Simulation summary

DFT-PBE run on LaPdRuSn2 (I-4m2), (100) surface, 6.7 Å film finished: density of states within about 0.2 eV of the Fermi energy = 0.553 states/eV per atom
DFT-PBEsol run on AuBi2(111) surface (Fm-3m), 16.4 Å thick (remark: doubtful) finished: density of states within about 0.2 eV of the Fermi energy = 0.477 states/eV per atom